We ran hybrid DFT (HSE06) on an O atom (bonded to 1 Si at 1.62 Å and 1 Hf at 2.02 Å with an angle of 149°; 2.5 Å from the defect's centre; 1.3 Å into the amorphous SiO2 from the interface) at an O vacancy with added 2 H (charge +2; 0.9 Å into the monoclinic HfO2 from the interface) in a stack of monoclinic HfO2(001) on amorphous SiO2 (remark: one small model of the interface) and found that its intrinsic-atomic-orbital (IAO) charge of O (ground state) is -0.87 e.
We ran LAK on r²SCAN geometries on an O atom (bonded to 2 Ga and 1 Zn at 1.81 to 2.00 Å) in amorphous Ga-Zn-O with Ga:Zn = 1:1 (defect-free, melt-quenched sample 4) (remark: such values missed their lab check; a learned potential made the glass) and found that its quadrupole coupling C_Q of ¹⁷O is 4.84 MHz.
We ran rev-vdW-DF2 on CHOH on CH3/Ru(0001) at a precoverage of 5.9 CH3/nm² (periodic surface cell of 1.02 square nanometres) (remark: an adsorbed state may be short-lived) and found that its shortest bond from adsorbate C to surface Ru is 2.04 Å, its shortest bond from adsorbate O to surface Ru is 2.23 Å, its C-H bond length within the adsorbate is 1.11 Å, its C-O bond length within the adsorbate is 1.48 Å and its O-H bond length within the adsorbate is 0.98 Å.
When the band of the rock of CH3 bonded to N (the 2nd highest in wavenumber of 4 such; one mode per cell) at the reacting site before the step NMe2* → MeN=CH2* + H* (earlier: NMe2 is adsorbed alone) on adsorbate-free Mo(110) (slab model with a cell area of 1.1 nm²) is calculated with DFT (PBEsol) (remark: such values missed their lab check in r2SCAN+rVV10), the harmonic wavenumber is 1071 cm-1.
We ran PBEsol + Kubo-Greenwood on Si randomly substituted for Cr in Cr3Si (Pm-3n) (6.2 per 100 lattice sites, i.e. 8% of the Cr sublattice, ferromagnetic initialization, static lattice, directionally averaged, two-current model) (remark: spin mixing could raise it) and found that its residual resistivity is 74.3 μΩ cm and its residual resistivity per defect concentration is 12 μΩ cm per % of sites.
We ran DFT-LDA on antipolar orthorhombic Pbca ZrO2 (ε_xx = ε_yy = +3% referred to the polar phase's (101) plane, this phase's own lowest-energy orientation) (remark: not checked against measurements) and found that its shortest edge of the pseudocubic cell is 5.077 Å, its middle edge of the pseudocubic cell is 5.114 Å and its longest edge of the pseudocubic cell is 5.167 Å.
When the reaction Ta(NH2)Cp2* → TaCp2(NH)* + H* on N-terminated ε-TaN(10-11) is calculated with RPBE//rev-vdW-DF2, the activation barrier from the adsorbed reactant is 1.23 eV.
We ran TASK on V on Si's site near the interface of nitrided SiO2 on the polar faces of 4H-SiC (3.1 Å into the 4H-SiC from interface 1, the Si face, (0001), of 4H-SiC against nitrided SiO2) (remark: one site in one model) and found that its transition level above valence band of 4H-SiC (+1/0) is 0.73 eV and its transition level above valence band of 4H-SiC (0/-1) is 1.56 eV.
We ran DFT (r2SCAN) on Ti2AlC (P63/mmc) (MAX-phase structure, in shear on (0001) along [2-1-10], other stresses relaxed) and found that its lowest phonon frequency (over a small supercell's wavevectors without the translations, negative if imaginary, at 12.2% shear strain) is 1.42 THz.
When an O atom (bonded to 2 In and 2 Ga; 3.95 Å from the defect) at an O vacancy (charge +2; the missing O was bonded to 2 In and 2 Ga; nearest metals Ga at 2.3 Å, In at 2.4 Å, Ga at 2.4 Å, In at 2.4 Å and Ga at 3.3 Å) in amorphous In-Ga-O with In:Ga = 1:2 is calculated with LAK on r²SCAN geometries (remark: such values missed their lab check; a learned potential made the glass), the quadrupole coupling C_Q of ¹⁷O is -3.29 MHz.
We ran DD-RSH-CAM on substitutional Pd on the B site in zinc-blende BP (F-43m) and found that its zero phonon line (electron capture at charge +1) is 1.18 eV, its relaxation energy (electron capture at charge +1) is 0.13 eV, its mean phonon energy (electron capture at charge +1) is 55 meV, its lower bound on the Huang Rhys factor (electron capture at charge +1) is 2.4, its classical barrier to nonradiative capture (electron capture at charge +1) is 2.02 eV and its emission peak if radiative (electron capture at charge +1) is 1.04 eV.
When the transition state in the aqueous oxidation of the Si-Si bond of SiH(SiH3)2-SiH3 (a cluster model of silicon) by H2O2 with HCl (3 further explicit waters, etchant at 1 mol/L, its parts already together, one-step oxidation; at this point: 2 Si-O bonds form, Si-Si breaks, O-O breaks and 2 H transfers) is calculated with B3LYP-D4/C-PCM, the Si-Si distance (bond to the leaving group) is 2.455 Å, the magnitude of the imaginary frequency is 564 cm-1, the Si-O distance (forming bond) is 2.614 Å and the angle between the forming bond and the bond to the leaving group is 42 degrees.
When a shorted capacitor of wurtzite ZnO (0001) between Mo-ended MoN(0001) electrodes (8 cation planes thick, NiAs-type MoN strained to fit the film, single domain) is calculated with r²SCAN+rVV10 (remark: not checked against measurements; an interface reacted; a band edge is near the Fermi level in r2SCAN+rVV10, so carriers may spill into the film), the out-of-plane electric field in the film (negative if it opposes the polarization) is -1.2 MV/cm.
We ran HSE06 ΔSCF on an O atom (bonded to 3 In at 2.17 to 2.42 Å and 1 Hf at 2.21 Å; 5.0 Å from the defect's centre; 1.1 Å into the amorphous In3GaZn2O8 from the interface) at an O vacancy (charge 0; 0.1 Å into the amorphous HfO2 from the interface) in a stack of a-HfO2 on a-In3GaZn2O8 (remark: atoms' shifts narrowly missed their lab check; one small model of the interface) and found that its core-level O 1s binding-energy shift (relative to the mean line inside the amorphous In3GaZn2O8 without the defect) is 0.05 eV.
We ran DFT (r2SCAN) on C on Sb's site at the Ga core of the 90° Shockley partial in GaSb (F-43m) (Burgers vector 1/6⟨112⟩, line along ⟨110⟩, glide plane (111), core structure: glide set, with the double-period reconstruction, one defect per 17.3 Å of line) and found that its distance from C to its nearest atom (at the core, charge -1) is 2.02 Å, its Löwdin charge of C (at the core, charge -1) is -0.72 e, its distance of its best site from the core's centre (charge -1) is 4.6 Å and its excess Voronoi volume of its best site in the clean core (charge -1) is -3.3 %.
When the Sr–Al complex (Sr(La)–Al(La)) in hexagonal La2O3 (P-3m1) (charge 0, spin 1/2, about C1 symmetry, nucleus: Al with 4 O at 1.79 to 1.81 Å, part of the defect, 3.36 Å from the atom with the most spin) is calculated with r²SCAN on HSE06 geometries (remark: a lower, rearranged state exists; the isotropic part lacks core polarization), the isotropic ²⁷Al hyperfine coupling a is -5.74 MHz and the axial ²⁷Al hyperfine coupling b (A∥ = a + 2b) is 0.49 MHz.